Calculated properties

Task: estimate the r2SCAN+rVV10 result for the reaction Si-O + CH3OH → Si-OCH3 + H-O of one molecule with one Si-O bond in amorphous SiOCN (hydrogen content 11 at.%, cell composition Si₄₀O₄₀N₁₈C₁₀H₁₄) (at one 1.68 Å bond picked for a low product, with the attacked Si bonded to 2 O, 1 N and 1 C, and the leaving O to 2 Si at an angle of 153° to the bond, in the product) (remark: the glass is a bond-switching model).
Answer: distance of the departing oxygen atom from the attacked silicon atom 3.06 Å, distance between the attacked Si and the O of the molecule 1.65 Å, distance of the transferred hydrogen atom from the molecule's oxygen atom 1.48 Å and O···H distance (leaving atom to transferred atom) 1.00 Å

Task: estimate the r2SCAN+rVV10 result for the reaction Si-O + H2 → Si-H + H-O of one molecule with one Si-O bond in amorphous SiO2 of ordinary density, built by bond switching (at one 1.6 Å bond picked as typical, with the attacked Si bonded to 4 O, and the leaving O to 2 Si at an angle of 147° to the bond, with the molecule beside it, before it reacts) (remark: the glass is a bond-switching model).
Answer: distance of the departing oxygen atom from the attacked silicon atom 1.60 Å, r(Si_attacked–H_mol) for the molecule's attacking atom 6.58 Å, distance d(H–H) between the molecule's attacking atom and the atom being transferred 0.75 Å and O···H distance (leaving atom to transferred atom) 5.02 Å

Q: What does r2SCAN+rVV10 give for the reaction Si-OH + CH3OH → Si-OCH3 + H2O of one molecule with one Si-OH bond in non-crystalline SiO₂ with 1 mol of OH per 6 mol of Si (simulation cell Si₃₆O₇₅H₆) (at one 1.61 Å bond picked as typical, with the attacked Si bonded to 4 O, and the leaving O to 1 H and 1 Si at an angle of 123° to the bond, with the molecule beside it, before it reacts) (remark: the glass is a bond-switching model; other bonds change too)?
A: The distance of the departing oxygen atom from the attacked silicon atom is 1.63 Å, the distance between the attacked Si and the O of the molecule is 3.67 Å, the distance of the transferred hydrogen atom from the molecule's oxygen atom is 0.99 Å and the O···H distance (leaving atom to transferred atom) is 1.73 Å.

Q: What does r2SCAN+rVV10 give for the reaction Si-O + HBr → Si-Br + H-O of one molecule with one Si-O bond in Hf₂Si₂O₅N₂ glass (initial state with the molecule beside one typical 1.67 Å bond, which joins the target Si (neighbors: 2 O, 2 N) to the leaving O (neighbors: 2 Si, bond angle 129°)) (remark: a learned potential made the glass; other bonds change too)?
A: The distance of the departing oxygen atom from the attacked silicon atom is 1.74 Å, the distance between the attacked Si and the Br of the molecule is 3.10 Å, the distance of the transferred hydrogen atom from the molecule's bromine atom is 1.44 Å and the O···H distance (leaving atom to transferred atom) is 1.98 Å.